DFT results

Within RPBE on r²SCAN+rVV10 geometries, single-atom Mg on a suspended graphene sheet with a 4O-substituted divacancy rim (remark: not checked against measurements; the top is a crossing of two electronic states; may not be converged; leaving the opening costs more) is found to have an out-of-plane migration barrier through the layer from the landing site of 0.30 eV.

Within RPBE on r²SCAN+rVV10 geometries, one Hf atom on free-standing graphene with a 555-777 divacancy (remark: not checked against measurements; assumes that the spin changes freely) is found to have an out-of-plane migration barrier through the layer from the landing site of 3.46 eV.

one V atom on a free-standing trigonal-prismatic (1H) TaS₂ monolayer lacking one S atom in the upper face and the S atom directly beneath it was studied in rev-vdW-DF2 (remark: not checked against measurements; assumes that the spin changes freely), where its out-of-plane migration barrier through the layer from the landing site equals 2.01 eV.

Within HSE06+rVV10 on r²SCAN+rVV10 geometries, Ir adatom on freestanding pristine 1H-WSe₂ monolayer, biaxially stretched by 4% (remark: not checked against measurements; a trap on the path costs more to leave) is found to have an out-of-plane migration barrier through the layer from the landing site of 0.02 eV.

one lithium atom on an unsupported 1T-phase HfS₂ monolayer with one sulfur vacancy on the upper side was studied in HSE06+rVV10 on r²SCAN+rVV10 geometries (remark: not checked against measurements; a trap on the path costs more to leave), where its E_b(top→bottom) through the sheet, referenced to the landing site equals 2.27 eV and its ΔE‡ for upward passage through the sheet, relative to the landing site on the lower face equals 2.17 eV.

a single Se atom on freestanding 1L h-BN with one V_N defect (the relaxed defect's two sides differ, and one is called the upper) was studied in RPBE-D3(0) on r²SCAN+rVV10 geometries (remark: r2SCAN+rVV10 missed the one such barrier measured; only between two bound sites, not for getting free; leaving the opening costs more; partly strain, at r2SCAN+rVV10's lattice constant), where its barrier to pass through the sheet from where it lands (from above) equals 3.58 eV and its barrier to pass through the sheet from where it lands (from below) equals 3.58 eV.

Within r²SCAN+rVV10, single Ir atom on freestanding 1T-ZrS₂ monolayer with two S vacancies at nearest sites on opposite faces (remark: not checked against measurements; the empty opening is metastable; leaving the opening costs more) is found to have an out-of-plane migration barrier through the layer from the landing site of 1.69 eV.

Within r²SCAN+rVV10, single Ir atom on freestanding pristine monolayer HfSe₂ in the 1T phase (remark: not checked against measurements) is found to have an out-of-plane migration barrier through the layer from the landing site of 1.10 eV.